DFT results

one Pd atom on free-standing pristine monolayer h-BN by HSE06+rVV10 on r2SCAN+rVV10 geometries (remark: the same calculation in r2SCAN+rVV10 missed its lab check) -> adsorption energy at the most stable site, relative to the isolated atom (positive = bound) 0.99 eV, saddle-point energy for passing through, measured from the free-atom limit 6.58 eV
baddeleyite-type hafnium(IV) oxide, Hf-site Pd (Pd_Hf), μ_tot(q = -3) = 1 μB, μ_tot(q = -4) = 0 μB by HISS (remark: it has rearranged away from the named sites; a lower electronic state was found; one vibration describes it poorly; such barriers missed their lab check, and real ones can be far lower) -> classical electron capture barrier at charge -3 from the configuration coordinate diagram 0.87 eV, activation barrier for capture of an electron at charge -3, Marcus model 0.20 eV
hexagonal GaN (gallium mononitride) (P6_3mc), wurtzite-type, stretched along [2-1-10] with transverse and shear stresses relaxed to zero by RPBE -> Cauchy stress at 30% tensile strain 32.3 GPa
Cu(111) (clean surface), bis(ethylcyclopentadienyl)ruthenium adsorbed on a full inhibitor layer of benzenethiol (bound by PhSH → C6H5S* + ½ H2; 5.4 per nm²), 1.48 nm² supercell by transition-state theory on r2SCAN+rVV10 (remark: not checked against measurements; with estimated vibrations) -> log10[k_des,mol (s⁻¹)] at 150 °C 12.3